Ti(N(CH3)2)3(NH2)Cp adsorbed on N/Ti-terminated TiN(100) by RPBE//rev-vdW-DF2 (remark: the same calculation in rev-vdW-DF2 missed its lab check; some starts fell apart, so it may be short-lived) => formation energy w.r.t. Ti(s) + CH₄(g) + NH₃(g) + H₂(g) 13.43 eV
CH₃CH₂C(O)CHCHC* on Rh(211) by rev-vdW-DF2 (remark: this method missed its lab check) => ΔE_f (vs. CH₄(g), H₂O(g), H₂(g)) 4.55 eV
atomic Co adsorbed on Co/Si-terminated CoSi2(110) by RPBE//rev-vdW-DF2 (remark: the same calculation in rev-vdW-DF2 missed its lab check) => formation energy with solid elemental Co as reference -1.26 eV
O-site F in amorphous In-Ga mixed oxide ([In]:[Ga] = 1:2), at an O site originally bonded to Ga at 1.86 Å, Ga at 1.87 Å, Ga at 2.06 Å, Fermi level at the conduction band minimum, against ½F2 and ½O2 by DD-PBE0 (remark: a learned potential made the glass; not checked against measurements; one site in one model; includes a lasting rearrangement of the glass) => defect formation energy E^f[X^q] for q = -1 0.81 eV
AlCl4 adsorbed on Al-terminated Al3Ta(110) by r²SCAN+rVV10//rev-vdW-DF2 (remark: the same calculation in rev-vdW-DF2 missed its lab check) => ΔE_f (vs. Al(s), HCl(g), H₂(g)) -7.04 eV
interstitial oxygen in amorphous gallium zinc oxide (Ga:Zn = 1:1), at a site where it rests at charge 0 as a peroxide ion, with O bonded to Zn at 2.02 Å, Ga at 2.04 Å, Zn at 2.25 Å, and O bonded to Zn at 1.99 Å, Zn at 2.02 Å, Fermi level at the conduction band minimum, against ½O2 by HISS (remark: a learned potential made the glass; not checked against measurements, and a related check on crystals missed; a single hole may be bound too weakly; one site in one model) => defect formation energy E^f[X^q] for q = -1 -0.37 eV
adsorbed CCNC on Al/Co-terminated CoAl(110) by rev-vdW-DF2 (remark: this method missed its lab check) => ΔE_f (vs. CH₄(g), NH₃(g), H₂(g)) 5.61 eV
NbBr₂ adsorbed on the Si-terminated NbSi₂(10-12) surface by r²SCAN+rVV10//rev-vdW-DF2 (remark: the same calculation in rev-vdW-DF2 missed its lab check; the surface itself rearranges) => ΔE_f (vs. Nb(s), HBr(g), H₂(g)) -3.79 eV
NH₂(ads) on O-precovered Mo(110) with an O areal density of 8.0 × 10^14 cm⁻², 1.12 nm² cell by optB88-vdW//rev-vdW-DF2 (remark: the same calculation in rev-vdW-DF2 missed its lab check on clean surfaces) => formation energy relative to NH₃(g) and H₂(g) -1.03 eV, weakening of adsorption relative to the clean surface (positive if weaker) 0.23 eV
O_i in amorphous InGaZnO₄ generated with a cooling rate of 270 K/ps, at a site where it rests at charge 0 as a peroxide ion, with O bonded to In at 2.16 Å, In at 2.19 Å, Zn at 2.37 Å, and O bonded to Zn at 1.96 Å, Zn at 2.06 Å, Fermi level at the conduction band minimum, against ½O2 by HSE06 (relaxed in HSE06) (remark: a learned potential made the glass; not checked against measurements, and a related check on crystals missed; one site in one model; a lower form of another sort isn't counted) => defect formation energy E^f[X^q] for q = -1 0.27 eV
substitutional F at the O site in a-InGaZnO with In:Ga:Zn = 2:2:1, at an O site originally bonded to Ga at 1.86 Å, In at 2.09 Å, In at 2.23 Å, Fermi level at the conduction band minimum, against ½F2 and ½O2 by HISS (remark: a learned potential made the glass; not checked against measurements; one site in one model) => defect formation energy E^f[X^q] for q = +1 -0.73 eV, defect formation energy E^f[X^q] for q = -1 0.18 eV
CH3CH2CH2 adsorbed on Si-terminated TaSi2(10-12) by RPBE//rev-vdW-DF2 (remark: the same calculation in rev-vdW-DF2 missed its lab check) => formation energy relative to CH₄(g) and H₂(g) 2.13 eV
CCH₂CH₂CCCH₂CHC* on Ir(111) by optB88-vdW//rev-vdW-DF2 (remark: the same calculation in rev-vdW-DF2 missed its lab check) => formation energy relative to CH₄(g) and H₂(g) 6.43 eV
RuCl₂* on Ru(0001) by rev-vdW-DF2 (remark: this method missed its lab check) => ΔE_f (vs. Ru(s), HCl(g), H₂(g)) -1.71 eV
F on O's site in amorphous Ga2O3, at an O site originally bonded to Ga at 1.82 Å, Ga at 1.84 Å, Ga at 1.89 Å, Fermi level at the conduction band minimum, against ½F2 and ½O2 by DD-PBE0 (remark: a learned potential made the glass; not checked against measurements; one site in one model) => defect formation energy E^f[X^q] for q = +1 1.23 eV
CN adsorbed on Al-terminated Al3Ti(110) by r²SCAN+rVV10//rev-vdW-DF2 (remark: the same calculation in rev-vdW-DF2 missed its lab check) => ΔE_f (vs. CH₄(g), NH₃(g), H₂(g)) 2.39 eV